First-principles data

r2SCAN+D3(BJ) predicts that the neutral Ba vacancy (V_Ba) (13-fold site) in orthorhombic GaBa4O (Pmn21) (periodic cell with 24 atoms) (remark: doubtful: a label or description may not fit the structure that was computed) has a density of states N(E) averaged over approximately E_F ± 0.4 eV of 0.904 states/eV per atom.
mBEEF predicts that the orthorhombic Ga3NP2 (010) surface (Imm2) (film 5.5 angstroms in thickness) (remark: doubtful: it includes the strain energy of another functional's geometry) has a surface energy γ of 0.95 J m-2.
rVV10 predicts that monoclinic ordered MoS0.5Te0.75Se0.75 (Pm) has an E_f of -0.50 eV/atom.
PBEsol predicts that Hf3Co6B3Si2Ge (Fmm2) (remark: doubtful: it relaxed to a cell whose proportions differ from the given one's by over 8%) has a density of states N(E) averaged over approximately E_F ± 0.4 eV of 0.516 states/eV per atom and a ΔE_mix vs. I4mm HfCo2BSi and I4mm HfCo2BGe of 2.552 meV per atom.
GAM gives tetragonal Pd2ZrSi2 (I4/mmm) a density of states N(E) averaged over approximately E_F ± 0.4 eV of 0.476 states/eV per atom.
PBEsol gives the tetragonal Cu2Ag3 (101) surface (P4/nmm) (film 11.2 angstroms in thickness) a work function φ of 4.41 eV.
PBEsol predicts that MgTiPdIn (P4mm) has a single-crystal elastic constant C33 of 103.9 GPa, a single-crystal elastic constant C44 of 50.44 GPa and a VRH Poisson's ratio of 0.312.
PBEsol gives Zn replacing Si (Zn_Si) in trigonal VSi2 (P3212) (1/18 substitution) a substitution energy of 1.14 eV.
HSE06 gives the cubic Hf3Si (111) surface (Pm-3m) (film 9.7 angstroms in thickness) (remark: doubtful: it includes the strain energy of another functional's geometry) a surface energy γ of 1.72 J m-2.
r2SCAN+SOC gives a neutral Bi-on-Pd antisite (site 3 of 5) in Pd12Zn3Bi (P4/mmm) (32-atom cell, from the pure elements) (remark: doubtful: it includes the strain energy of another functional's geometry) a defect formation enthalpy ΔH_f of 0.28 eV.
r2SCAN+D3(BJ) predicts that the neutral S vacancy (V_S) (site 8 of 9) in trigonal ordered Hf0.8Zr0.2S1.8Te0.2 (P3m1) (periodic cell with 45 atoms) has a density of states N(E) averaged over approximately E_F ± 0.4 eV of 0.285 states/eV per atom.
r2SCAN predicts that Mn replacing Cu (Mn_Cu) in cubic Cu3AsS4 (P-43m) (1/12 substitution) has a density of states N(E) averaged over approximately E_F ± 0.4 eV of 0.313 states/eV per atom, a spin polarization ratio near the Fermi energy of 0.27 %, a net μ_spin per cell of 4.733 Bohr magnetons and a largest local spin magnetic moment μ_spin of 4.178 Bohr magnetons.
PBEsol predicts that tetragonal CoFeNb10 (I4/mmm) has an average volume per atom of 16.2 Å^3/atom.
r2SCAN predicts that rhombohedral ordered Ga0.75Al0.25P0.625Sb0.375 (R3m) has an E_f of -0.34 eV/atom.
SevenNet-l3i5 (machine-learned potential) predicts that ZrNbAlC (P-6m2) has a single-crystal elastic constant C44 of 72.44 GPa, a VRH Poisson's ratio of 0.289, a polycrystalline P-wave velocity of 6.274 km s⁻¹, a speed of sound (shear waves, polycrystal) of 3.417 km s⁻¹ and a Debye temperature from elastic constants of 450.6 K.
TASK gives hexagonal PtRh3 (P63/mmc) a density of states N(E) averaged over approximately E_F ± 0.2 eV of 1.791 states/eV per atom.